* monoclinic Mo3S5Se (space group Cm, #8), 2D sheet, 2 layers: DFT (LDA) (remark: doubtful) EA 4.62 eV
* CdI2-type germanium diiodide, 2D sheet, 2 layers: rev-vdW-DF2 EA 3.99 eV
* rhombohedral BiSbTe3 (space group R-3m, #166), 2D sheet, 3 layers: DFT (LDA) EA 4.69 eV
* orthorhombic silicon phosphide (space group Cmc2_1, #36), 2D sheet, 2 layers: optB88-vdW EA 4.10 eV
* rhombohedral GaInO3 (0001) (space group R-3, #148), 18.8 Å film: vdW-DF-C09 EA 4.65 eV
* NaBiAsBr (space group R3m), sheet, 1 layer: vdW-DF (remark: doubtful) EA 3.44 eV
* tetragonal barium orthotitanate (Ba2TiO4) (space group I4/mmm, #139), (001) facet, 13.5 Å film: DFT (PBEsol) EA 1.47 eV
* CuPt-ordered GaInSb2 (11-20), 8.9 Å film: DFT (LDA) EA 4.17 eV